First-principles data

At the r²SCAN with half a core hole level, an O atom (of a hydroxyl; neighbours In at 2.13 Å (which has 5 O), In at 2.14 Å (6 O); H at 0.965 Å; 0.96 Å from the defect) at interstitial H (charge +1; as a hydroxyl; nearest metals In at 2.6 Å, In at 2.7 Å, Zn at 3.0 Å, Zn at 3.6 Å and Zn at 3.8 Å) in amorphous InGaZnO4 of low density (4.75 g/cm³) (1 eV broadening, energy scale calibrated to ZnO's measured peak) (remark: such values missed their lab check; a learned potential made the glass) shows an O K-edge absorption threshold (taken at a cross-section of 0.25 Mb) of 533.46 eV, an E$_{centroid}$ (O K-edge XAS, 528–548 eV) of 539.90 eV, an energy of the 1st of 4 peaks in the oxygen K-edge X-ray absorption spectrum of 536.2 eV, an O K-edge absorption peak energy (2nd of 4 peaks) of 538.4 eV, an O K-edge photoabsorption peak location (no. 3 of 4) of 542.0 eV and an energy position of peak 4 of 4 in the O K-edge X-ray absorption near-edge structure of 545.3 eV.

At the LAK with a full core hole on r²SCAN geometries level, an O atom (of a hydroxyl; neighbours Zn at 2.01 Å (which has 4 O), Zn at 2.04 Å (4 O), Zn at 2.05 Å (4 O); H at 0.969 Å; 0.97 Å from the defect) at interstitial H (charge +1; as a hydroxyl; nearest metals Zn at 2.4 Å, Zn at 2.5 Å, Zn at 2.6 Å, Zn at 3.2 Å and Zn at 3.2 Å) in amorphous oxide of Ga and Zn in the atomic ratio 1:2 (1 eV broadening applied, energy calibrant: measured ZnO peak) (remark: such values missed their lab check; a learned potential made the glass) shows an O K-edge absorption threshold (taken at a cross-section of 0.25 Mb) of 533.30 eV, an E$_{centroid}$ (O K-edge XAS, 528–548 eV) of 539.41 eV, an energy of the 1st of 2 peaks in the oxygen K-edge X-ray absorption spectrum of 535.8 eV and an O K-edge absorption peak energy (2nd of 2 peaks) of 542.3 eV.

At the r²SCAN with a full core hole level, a hydroxyl's O at interstitial H (charge +1) in a-In–Ga–Zn–O with cation ratio In:Ga:Zn = 5:1:6 (remark: such values missed their lab check; a learned potential made the glass; some sites aren't minima in HSE06; some sites include a lasting rearrangement of the glass) shows a ⟨E$_{onset}$⟩ of O K-edge XAS over the 8 sites bound to 1 In and 2 Zn (σ = 0.25 Mb, 1 eV smearing, energy scale set by the measured ZnO peak) of 533.40 eV, a centre of gravity of the oxygen K-edge absorption spectrum over 528–548 eV, with 1 eV broadening and calibration to the measured peak of ZnO, averaged across 30 sites of 539.24 eV, a lowest of 30 site-resolved oxygen K-edge absorption centroids (taken from 528 to 548 eV, spectra broadened by 1 eV and calibrated to the experimental ZnO peak) of 538.64 eV, a spectral centre of mass of the O K-edge absorption (528 to 548 eV, 1 eV smearing, calibrated using the measured peak of ZnO, maximum among 30 sites) of 539.67 eV, a 1-standard-deviation spread in the center of gravity of the O K-edge absorption spectrum over 30 sites of 0.25 eV and an O K-edge XAS centroid (528–548 eV, 1 eV broadening, calibrated to the measured ZnO peak), averaged over the 11 sites bonded to 2 In and 1 Zn of 539.21 eV.

At the r²SCAN with half a core hole level, an O atom (neighbours Zn at 2.02 Å (which has 4 O), Zn at 2.04 Å (5 O), Zn at 2.05 Å (4 O), In at 2.20 Å (6 O), Zn at 2.28 Å (5 O)) in amorphous oxide of In and Zn in the atomic ratio 1:5 (no defects, quench #5, broadening = 1 eV, energy calibrated to expt. ZnO peak) (remark: such values missed their lab check; a learned potential made the glass) shows an O K-edge absorption threshold (taken at a cross-section of 0.25 Mb) of 532.10 eV, an E$_{centroid}$ (O K-edge XAS, 528–548 eV) of 538.75 eV, an energy of the 1st of 2 peaks in the oxygen K-edge X-ray absorption spectrum of 533.7 eV and an O K-edge absorption peak energy (2nd of 2 peaks) of 538.4 eV.

According to r²SCAN with a full core hole, an O atom (neighbours Ga at 1.84 Å (which has 5 O), Ga at 1.85 Å (4 O), Ga at 1.94 Å (5 O), Ga at 2.30 Å (5 O)) in amorphous oxide of Ga and Zn in the atomic ratio 5:1 (no defects, quench #2, broadening = 1 eV, energy calibrated to expt. ZnO peak) (remark: such values missed their lab check; a learned potential made the glass) has an O K-edge absorption threshold (taken at a cross-section of 0.25 Mb) of 533.11 eV, an E$_{centroid}$ (O K-edge XAS, 528–548 eV) of 539.67 eV, an energy of the 1st of 4 peaks in the oxygen K-edge X-ray absorption spectrum of 534.9 eV, an O K-edge absorption peak energy (2nd of 4 peaks) of 539.5 eV, an O K-edge photoabsorption peak location (no. 3 of 4) of 543.2 eV and an energy position of peak 4 of 4 in the O K-edge X-ray absorption near-edge structure of 546.1 eV.

At the LAK with a full core hole on r²SCAN geometries level, an O atom (neighbours Ga at 1.80 Å (which has 4 O), Ga at 1.82 Å (4 O), Zn at 1.96 Å (4 O)) in amorphous oxide of Ga and Zn in the atomic ratio 1:5 (no defects, quench #1, broadening = 1 eV, energy calibrated to expt. ZnO peak) (remark: such values missed their lab check; a learned potential made the glass) shows an O K-edge absorption threshold (taken at a cross-section of 0.25 Mb) of 532.76 eV, an E$_{centroid}$ (O K-edge XAS, 528–548 eV) of 538.72 eV, an energy of the 1st of 2 peaks in the oxygen K-edge X-ray absorption spectrum of 537.5 eV and an O K-edge absorption peak energy (2nd of 2 peaks) of 544.5 eV.

At the r²SCAN with a full core hole level, an O atom (neighbours Ga at 1.90 Å (which has 4 O), Ga at 1.93 Å (4 O), Ga at 2.12 Å (5 O), In at 2.20 Å (6 O)) in amorphous oxide of In and Ga in the atomic ratio 1:5 (no defects, quench #7, broadening = 1 eV, energy calibrated to expt. ZnO peak) (remark: such values missed their lab check; a learned potential made the glass) shows an O K-edge absorption threshold (taken at a cross-section of 0.25 Mb) of 532.99 eV, an E$_{centroid}$ (O K-edge XAS, 528–548 eV) of 538.73 eV, an energy of the 1st of 2 peaks in the oxygen K-edge X-ray absorption spectrum of 534.5 eV and an O K-edge absorption peak energy (2nd of 2 peaks) of 537.4 eV.

At the r²SCAN with a full core hole level, an O atom (neighbours Zn at 1.83 Å (which has 4 O), Zn at 1.89 Å (4 O), Zn at 1.95 Å (4 O), Zn at 2.13 Å (5 O)) in amorphous oxide of In and Zn in the atomic ratio 1:2 (no defects, quench #6, broadening = 1 eV, energy calibrated to expt. ZnO peak) (remark: such values missed their lab check; a learned potential made the glass) shows an O K-edge absorption threshold (taken at a cross-section of 0.25 Mb) of 532.16 eV, an E$_{centroid}$ (O K-edge XAS, 528–548 eV) of 538.85 eV, an energy of the 1st of 4 peaks in the oxygen K-edge X-ray absorption spectrum of 534.9 eV, an O K-edge absorption peak energy (2nd of 4 peaks) of 537.0 eV, an O K-edge photoabsorption peak location (no. 3 of 4) of 542.6 eV and an energy position of peak 4 of 4 in the O K-edge X-ray absorption near-edge structure of 545.4 eV.

According to r²SCAN with a full core hole, an O atom (neighbours Ga at 1.80 Å (which has 4 O), Zn at 1.98 Å (4 O), Ga at 2.02 Å (5 O)) in amorphous Ga-Zn oxide (Ga:Zn = 1:1) (defect-free, quenched sample 6, 1 eV broadening, energy scale calibrated to ZnO's measured peak) (remark: such values missed their lab check; a learned potential made the glass) has an O K-edge absorption threshold (taken at a cross-section of 0.25 Mb) of 531.89 eV, an E$_{centroid}$ (O K-edge XAS, 528–548 eV) of 538.58 eV, an energy of the 1st of 3 peaks in the oxygen K-edge X-ray absorption spectrum of 535.2 eV, an O K-edge absorption peak energy (2nd of 3 peaks) of 538.0 eV and an O K-edge photoabsorption peak location (no. 3 of 3) of 541.2 eV.

According to LAK with a full core hole on r²SCAN geometries, an O atom (neighbours Ga at 1.85 Å (which has 4 O), Ga at 1.86 Å (4 O), Ga at 1.98 Å (4 O)) in amorphous oxide of Ga and Zn in the atomic ratio 2:1 (no defects, quench #7, broadening = 1 eV, energy calibrated to expt. ZnO peak) (remark: such values missed their lab check; a learned potential made the glass) has an O K-edge absorption threshold (taken at a cross-section of 0.25 Mb) of 532.87 eV, an E$_{centroid}$ (O K-edge XAS, 528–548 eV) of 538.70 eV, an energy of the 1st of 3 peaks in the oxygen K-edge X-ray absorption spectrum of 534.8 eV, an O K-edge absorption peak energy (2nd of 3 peaks) of 538.6 eV and an O K-edge photoabsorption peak location (no. 3 of 3) of 545.0 eV.

According to r²SCAN with half a core hole, an O atom (neighbours Ga at 1.86 Å (which has 4 O), In at 2.17 Å (5 O), In at 2.22 Å (7 O), In at 2.41 Å (7 O)) in amorphous In-Ga oxide (In:Ga = 2:1) (defect-free, quenched sample 4, 1 eV broadening, energy scale calibrated to ZnO's measured peak) (remark: such values missed their lab check; a learned potential made the glass) has an O K-edge absorption threshold (taken at a cross-section of 0.25 Mb) of 531.96 eV, an E$_{centroid}$ (O K-edge XAS, 528–548 eV) of 538.65 eV, an energy of the 1st of 2 peaks in the oxygen K-edge X-ray absorption spectrum of 533.6 eV and an O K-edge absorption peak energy (2nd of 2 peaks) of 538.6 eV.

According to r²SCAN with half a core hole, an O atom (neighbours Ga at 1.83 Å (which has 4 O), Ga at 1.85 Å (4 O), In at 2.09 Å (6 O); 3.5 Å from the defect) at an O vacancy (charge +2; the missing O was bonded to 1 In and 2 Ga; nearest metals In at 2.4 Å, Ga at 2.5 Å, Ga at 2.6 Å, Ga at 2.8 Å and Ga at 3.2 Å) in amorphous oxide of In and Ga in the atomic ratio 1:2 (1 eV broadening applied, energy calibrant: measured ZnO peak) (remark: such values missed their lab check; a learned potential made the glass; includes a lasting rearrangement of the glass) has an O K-edge absorption threshold (taken at a cross-section of 0.25 Mb) of 532.74 eV, an E$_{centroid}$ (O K-edge XAS, 528–548 eV) of 539.35 eV, an energy of the 1st of 3 peaks in the oxygen K-edge X-ray absorption spectrum of 535.3 eV, an O K-edge absorption peak energy (2nd of 3 peaks) of 538.9 eV and an O K-edge photoabsorption peak location (no. 3 of 3) of 544.4 eV.

At the r²SCAN with a full core hole level, an O atom (neighbours Ga at 1.87 Å (which has 4 O), Ga at 1.94 Å (3 O), In at 2.21 Å (6 O); 3.27 Å from the defect) at an O vacancy (charge 0; the missing O was bonded to 2 In and 2 Ga; nearest metals Ga at 1.5 Å, Ga at 1.7 Å, In at 2.5 Å, In at 2.7 Å and In at 3.6 Å) in amorphous In-Ga oxide (In:Ga = 3:1) (1 eV broadening, energy scale calibrated to ZnO's measured peak) (remark: such values missed their lab check; a learned potential made the glass) shows an O K-edge absorption threshold (taken at a cross-section of 0.25 Mb) of 532.15 eV, an E$_{centroid}$ (O K-edge XAS, 528–548 eV) of 538.55 eV, an energy of the 1st of 4 peaks in the oxygen K-edge X-ray absorption spectrum of 534.2 eV, an O K-edge absorption peak energy (2nd of 4 peaks) of 537.4 eV, an O K-edge photoabsorption peak location (no. 3 of 4) of 540.4 eV and an energy position of peak 4 of 4 in the O K-edge X-ray absorption near-edge structure of 545.0 eV.

At the r²SCAN with half a core hole level, an O atom (neighbours Ga at 1.83 Å (which has 4 O), Zn at 1.93 Å (5 O), In at 2.25 Å (6 O)) in amorphous In-Ga-Zn oxide (In:Ga:Zn = 2:1:1) (defect-free, quenched sample 8, 1 eV broadening, energy scale calibrated to ZnO's measured peak) (remark: such values missed their lab check; a learned potential made the glass) shows an O K-edge absorption threshold (taken at a cross-section of 0.25 Mb) of 532.02 eV, an E$_{centroid}$ (O K-edge XAS, 528–548 eV) of 538.68 eV, an energy of the 1st of 2 peaks in the oxygen K-edge X-ray absorption spectrum of 535.0 eV and an O K-edge absorption peak energy (2nd of 2 peaks) of 542.0 eV.

According to LAK with a full core hole on r²SCAN geometries, an O atom (neighbours In at 2.17 Å (which has 6 O), In at 2.19 Å (6 O), In at 2.35 Å (6 O), In at 2.40 Å (5 O); 3.86 Å from the defect) at an O vacancy (charge 0; the missing O was bonded to 4 In; nearest metals In at 1.8 Å, In at 2.0 Å, In at 2.4 Å, In at 2.7 Å and In at 3.6 Å) in a-In–Ga–Zn–O with cation ratio In:Ga:Zn = 4:1:1 (1 eV broadening applied, energy calibrant: measured ZnO peak) (remark: such values missed their lab check; a learned potential made the glass; it may ionize in a larger cell) has an O K-edge absorption threshold (taken at a cross-section of 0.25 Mb) of 531.22 eV, an E$_{centroid}$ (O K-edge XAS, 528–548 eV) of 537.49 eV, an energy of the 1st of 2 peaks in the oxygen K-edge X-ray absorption spectrum of 533.2 eV and an O K-edge absorption peak energy (2nd of 2 peaks) of 536.9 eV.

According to r²SCAN with a full core hole, an O atom (neighbours Ga at 1.85 Å (which has 4 O), Ga at 1.86 Å (5 O), Zn at 1.91 Å (4 O)) in amorphous In-Ga-Zn oxide (In:Ga:Zn = 2:1:3) (defect-free, quenched sample 1, 1 eV broadening, energy scale calibrated to ZnO's measured peak) (remark: such values missed their lab check; a learned potential made the glass) has an O K-edge absorption threshold (taken at a cross-section of 0.25 Mb) of 532.72 eV, an E$_{centroid}$ (O K-edge XAS, 528–548 eV) of 539.04 eV, an energy of the 1st of 4 peaks in the oxygen K-edge X-ray absorption spectrum of 534.8 eV, an O K-edge absorption peak energy (2nd of 4 peaks) of 538.1 eV, an O K-edge photoabsorption peak location (no. 3 of 4) of 540.2 eV and an energy position of peak 4 of 4 in the O K-edge X-ray absorption near-edge structure of 543.5 eV.

At the r²SCAN with half a core hole level, an O atom (neighbours Ga at 1.87 Å (which has 4 O), Ga at 1.88 Å (4 O), In at 2.07 Å (4 O)) in a-In–Ga–Zn–O with cation ratio In:Ga:Zn = 10:1:1 (no defects, quench #6, broadening = 1 eV, energy calibrated to expt. ZnO peak) (remark: such values missed their lab check; a learned potential made the glass) shows an O K-edge absorption threshold (taken at a cross-section of 0.25 Mb) of 532.25 eV, an E$_{centroid}$ (O K-edge XAS, 528–548 eV) of 538.85 eV, an energy of the 1st of 3 peaks in the oxygen K-edge X-ray absorption spectrum of 535.8 eV, an O K-edge absorption peak energy (2nd of 3 peaks) of 538.5 eV and an O K-edge photoabsorption peak location (no. 3 of 3) of 546.4 eV.

According to r²SCAN with a full core hole, an O atom (neighbours Ga at 1.82 Å (which has 4 O), Zn at 1.97 Å (5 O), In at 2.13 Å (6 O)) in amorphous In-Ga-Zn oxide (In:Ga:Zn = 3:2:1) (defect-free, quenched sample 2, 1 eV broadening, energy scale calibrated to ZnO's measured peak) (remark: such values missed their lab check; a learned potential made the glass) has an O K-edge absorption threshold (taken at a cross-section of 0.25 Mb) of 532.12 eV, an E$_{centroid}$ (O K-edge XAS, 528–548 eV) of 538.33 eV, an energy of the 1st of 2 peaks in the oxygen K-edge X-ray absorption spectrum of 534.7 eV and an O K-edge absorption peak energy (2nd of 2 peaks) of 538.1 eV.

At the r²SCAN with half a core hole level, an O atom (neighbours Ga at 1.96 Å (which has 5 O), In at 2.05 Å (5 O), In at 2.09 Å (6 O)) in a-In–Ga–Zn–O with cation ratio In:Ga:Zn = 2:3:1 (no defects, quench #2, broadening = 1 eV, energy calibrated to expt. ZnO peak) (remark: such values missed their lab check; a learned potential made the glass) shows an O K-edge absorption threshold (taken at a cross-section of 0.25 Mb) of 531.30 eV, an E$_{centroid}$ (O K-edge XAS, 528–548 eV) of 538.84 eV, an energy of the 1st of 4 peaks in the oxygen K-edge X-ray absorption spectrum of 532.6 eV, an O K-edge absorption peak energy (2nd of 4 peaks) of 537.5 eV, an O K-edge photoabsorption peak location (no. 3 of 4) of 540.0 eV and an energy position of peak 4 of 4 in the O K-edge X-ray absorption near-edge structure of 545.8 eV.